r2SCAN predicts that the CdCaGeP2(11-20) surface [P6_3mc] (film 7.9 angstroms in thickness) has an E_vac − E_VBM of 4.75 eV.
LDA gives a 2D sheet of MoWS2Se2 [Cm] (2 layers thick) a direction-averaged hole mass mh (harmonic mean) of 1.218 m0.